{"formula": "Mg5S4Se", "sg": "I4/mmm", "xc": "DFT-LDA", "average volume per atom [A^3/atom]": 17.5}
{"formula": "TaNb2VO10", "sg": "Pm", "case": "under uniaxial strain of +0.75% in the [100] direction", "xc": "PBE+D3(BJ)", "remark": "doubtful", "mh* (harmonic average over directions) [m_e]": 2.147}